DFT results

## amorphous In-Ga-Zn-O (In:Ga:Zn = 1:4:1), H atom (of a hydroxyl; nearest O at 0.984 and 1.87 Å; its O has Ga at 1.86 Å (which has 4 O), Zn at 1.99 Å (4 O)) at interstitial H (charge -1; as a hydroxyl; nearest metals Ga at 2.4 Å, Zn at 2.5 Å, Zn at 2.5 Å, Ga at 2.8 Å and In at 3.0 Å)
HSE06 on r2SCAN geometries results
remark: such values missed their lab check, which had only other elements; a learned potential made the glass; it may ionize in a larger cell; metals trap two of the electrons, and in HSE06 such forms are almost never as stable as charge +1
²H quadrupolar coupling constant (C_Q): 0.234 MHz
quadrupolar asymmetry parameter ηQ: 0.09

## amorphous InGaZnO4, O atom (bonded to 1 In, 1 Ga and 2 Zn; 3.09 Å from the defect) at an O vacancy (charge 0; the missing O was bonded to 2 Ga and 1 Zn; nearest metals Ga at 1.1 Å, Zn at 2.1 Å, Ga at 2.8 Å, Ga at 3.0 Å and Ga at 3.2 Å)
r2SCAN meta-GGA results
remark: such values missed their lab check; a learned potential made the glass
oxygen-17 quadrupolar coupling C_Q: 4.47 MHz
quadrupolar asymmetry parameter ηQ: 0.43

## GaN(0001), with three F for every four top Ga atoms, etch step *GaF + HF(g) → *GaF-F + H (on 1 N) (HF splitting its H-F bond), 1.05 nm² cell, N site starting with 1.95, 1.95, 1.95 and 1.97 Å bonds to Ga
RPBE//r2SCAN+rVV10 results
remark: not checked against measurements; a higher saddle may lie on the way; a lower path may exist; the polar slab has an unscreened field; the saddle covers only a later part of the step; the saddle covers only part of the step
transition-state energy relative to the final state, ETS − EFS: 0.62 eV

## gas-phase reaction Sn(NEt2)4 + H2S → Sn(NEt2)3(SH) + HNEt2
ωB97M(2)//PBE0-D3(BJ) results
remark: not checked against measurements; the reactants first form a complex; the barrier from the reactants' complex may be much higher
enthalpy of activation, ΔH‡, at T = 298 K for a single step, with separated reactants as the zero of enthalpy: -0.6 kJ mol⁻¹

## gaseous Se(SiH3)Cl, name: chloro(silyl)selenium
ωB97M-V//ωB97X-D3(BJ) results
change in cation energy upon geometry optimization from the neutral structure: -0.26 eV
anion relaxation energy (E_relaxed − E_neutral geometry): -1.44 eV

## O at an interstitial site in amorphous In-Ga oxide (In:Ga = 1:2 at. ratio)
HSE06 (relaxed in HSE06) results
remark: a learned potential made the glass; not checked against measurements, and a related check on crystals missed
standard deviation of the (0/-2) charge transition level over sites: 0.19 eV
standard deviation of the (0/-1) charge transition level over sites: 0.34 eV
standard deviation of the (-1/-2) charge transition level over sites: 0.24 eV
standard deviation of ε(0/-2) − E_VBM across sites: 0.21 eV
standard deviation of ε(0/-1) − E_VBM across sites: 0.35 eV
standard deviation of ε(-1/-2) − E_VBM across sites: 0.28 eV

## Ru(EtCp) adsorbed on Ru(10-11)
optB88-vdW//rev-vdW-DF2 results
remark: the same calculation in rev-vdW-DF2 missed its lab check
E_form (ref. Ru(s), CH4(g), H2(g)): 5.12 eV

## clean molybdenum (110) surface, ordered monolayer of the thiol C11H24OS (R-SH → RS* + ½ H2, R = 11-hydroxyundecyl), areal density 3.58 nm⁻², 1-molecule supercell
rev-vdW-DF2 results
remark: not checked against measurements
energy change per molecule on reaction of the gas with the uncoated surface (negative if energy is released): -3.50 eV
reaction energy per unit area relative to the uncoated surface and gas-phase molecules (negative = favorable): -12.5 eV/nm²
work function of the bare surface: 4.82 eV

## gas-phase ligand-exchange reaction AlF3 + Si2H6 → AlHF2 + SiH3SiH2F
PBE0-D3(BJ)//ωB97X-D3(BJ) results
remark: not checked against measurements
enthalpy of reaction at 298 K: 49.2 kJ mol⁻¹

## trigonal SiO2 (P3_121), α-quartz structure, uniaxial tension along [2-1-10], all other stress components relaxed
r2SCAN meta-GGA results
lowest phonon frequency at 22.5% tensile strain (small-supercell wavevectors, translational modes excluded, negative if imaginary): 1.18 THz
lowest phonon frequency at 30% tensile strain (small-supercell wavevectors, translational modes excluded, negative if imaginary): -1.56 THz
lowest phonon frequency at 32.5% tensile strain (small-supercell wavevectors, translational modes excluded, negative if imaginary): -1.76 THz

## amorphous In-Ga-Zn-O (In:Ga:Zn = 2:2:1), O atom (bonded to 1 In, 1 Ga and 2 Zn; 2.63 Å from the defect) at interstitial H (charge -1; as H on metal; nearest metals In at 1.9 Å, In at 2.0 Å, In at 2.2 Å, Zn at 2.9 Å and Ga at 3.2 Å)
r2SCAN meta-GGA results
remark: such values missed their lab check; a learned potential made the glass; usually not the lowest form at this charge
oxygen-17 quadrupolar coupling C_Q: -2.91 MHz
quadrupolar asymmetry parameter ηQ: 0.54

## 3L-MoSe2 in the AbA-BcB-AbA configuration, stacking order: bottom → top, anions: uppercase, doping: symmetric dual gate, carrier temperature: 300 K, geometry: fixed
rev-vdW-DF2 results
remark: not checked against measurements
layer-resolved hole fraction (layer 1 from the bottom, nh = 3×10¹³ cm⁻²): 0.22
layer-resolved hole fraction (layer 2 from the bottom, nh = 3×10¹³ cm⁻²): 0.56
layer-resolved hole fraction (layer 3 from the bottom, nh = 3×10¹³ cm⁻²): 0.22
layer-resolved hole fraction (layer 1 from the bottom, nh = 1×10¹³ cm⁻²): 0.20
layer-resolved hole fraction (layer 2 from the bottom, nh = 1×10¹³ cm⁻²): 0.60
layer-resolved hole fraction (layer 3 from the bottom, nh = 1×10¹³ cm⁻²): 0.20